First-principles data

We ran AM05 on the (100) Si1 Ti1 surface (space group #65) (10.9 Å thick) (remark: doubtful) and found that its DOS near E_F (about ±0.2 eV) is 0.651 states/eV per atom.
We ran PBE on the (11-20) Cr1 Cu1 Se2 surface (space group #160) (7.3 Å thick) (remark: doubtful) and found that its DOS near E_F (about ±0.2 eV) is 0.205 states/eV per atom and its DOS spin polarization near E_F is 99.99 %.
We ran PBE on the (11-20) surface of WC-type TaC (space group P-6m2) (9.1 Å film) and found that its DOS near E_F (about ±0.2 eV) is 0.540 states/eV per atom.
When the (010) C1 Cr1 N3 Ti3 surface (space group #8) (7.5 Å thick) is calculated with r²SCAN, the DOS near E_F (about ±0.2 eV) is 0.365 states/eV per atom, the DOS spin polarization near E_F is 8.46 % and the maximum spin magnetic moment on a single atom is 1.982 Bohr magnetons.